BaMgC2O6 (R-3c) by DFT (r2SCAN) → cv at 298 K 0.562 J/g·K
Bi4O9B2 (P2_1/c) by DFT (r2SCAN) → cv at 298 K 0.275 J/g·K
CdCu2SiTeS3 (Cm) by DFT (r2SCAN) → cv at 298 K 0.368 J/g·K
MnLiO2 (Pmmn) by r2SCAN+U → cv at 298 K 0.812 J/g·K
Sn2(BF4)F3 (Pnma) by r2SCAN+rVV10 → cv at 298 K 0.517 J/g·K
CuRbO2 (Cmcm) by DFT (r2SCAN) → cv at 298 K 0.441 J/g·K
VCrSrO5 (C2/c) by r2SCAN+U → cv at 298 K 0.551 J/g·K
SnBiSbO6 (P-31c) by DFT (r2SCAN) → cv at 298 K 0.315 J/g·K
InLaBa2S5 (Cmc2_1) by r2SCAN+rVV10 → cv at 298 K 0.306 J/g·K
InCd2AgS4 (Cm) by r2SCAN+rVV10 → cv at 298 K 0.321 J/g·K
MgGe(BO3)2 (R-3) by DFT (r2SCAN) → cv at 298 K 0.684 J/g·K
AlGa7O12 (P-1) by DFT (r2SCAN) → cv at 298 K 0.507 J/g·K
Pd3MnO8 (R-3m) by DFT (r2SCAN) → cv at 298 K 0.417 J/g·K
orthorhombic YF3 (Pnma) by DFT (r2SCAN) → cv at 298 K 0.584 J/g·K
CuLaOSe (P4/nmm) by DFT (r2SCAN) → cv at 298 K 0.307 J/g·K
Al3AcSrO7 (Cmm2) by DFT (r2SCAN) → cv at 298 K 0.422 J/g·K
Cr2ZnSrO8 (R-3) by DFT (r2SCAN) → cv at 298 K 0.571 J/g·K
Li3SrMnN3 (R-3) by DFT (r2SCAN) → cv at 298 K 0.722 J/g·K
Sr3TeSe2 (P-3m1) by r2SCAN+rVV10 → cv at 298 K 0.266 J/g·K
Hf2BaO5 (C2/m) by DFT (r2SCAN) → cv at 298 K 0.279 J/g·K
Mg2BaO3 (Immm) by DFT (r2SCAN) → cv at 298 K 0.512 J/g·K
ScFeMgO4 (Imma) by r2SCAN+U → cv at 298 K 0.694 J/g·K
CdAl4Sb4S (R3m) by r2SCAN+rVV10 → cv at 298 K 0.307 J/g·K
HfS2 (P2_1/m) by DFT (r2SCAN) → cv at 298 K 0.278 J/g·K
Ba3P3N7 (P2/c) by DFT (r2SCAN) → cv at 298 K 0.357 J/g·K
Zr3O3N2 (Cmcm) by DFT (r2SCAN) → cv at 298 K 0.428 J/g·K
Be2Si2As3P (C2) by DFT (r2SCAN) → cv at 298 K 0.483 J/g·K
AlF3 (Im-3) by DFT (r2SCAN) → cv at 298 K 0.879 J/g·K
Pd2La2O7 (Fd-3m) by DFT (r2SCAN) → cv at 298 K 0.359 J/g·K
Sr6TeSe2S3 (C2/m) by r2SCAN+rVV10 → cv at 298 K 0.317 J/g·K
YCl3 (C2/m) by r2SCAN+rVV10 → cv at 298 K 0.479 J/g·K
ErNaCl4 (P2/c) by r2SCAN+rVV10 → cv at 298 K 0.427 J/g·K